Q: What does PBEsol on r²SCAN+rVV10 geometries give for a free-standing (011) film of 8 cation layers cut from non-polar orthorhombic (Pbcn) Hf0.5Zr0.5O2 (indexed on a 4.9 × 5.7 × 5.2 Å cell, Hf and Zr in alternate planes, with 3 H2O taken up on each face per 38 Å² cell) (remark: not checked against measurements)?
A: The relative energy ΔE taking the bulk m-phase (P21/c) and isolated H$_2$O at 0 K as zero is 84.1 meV per cation and the total energy of the corresponding bulk phase relative to the bulk m-phase (P21/c) is 146.2 meV per cation.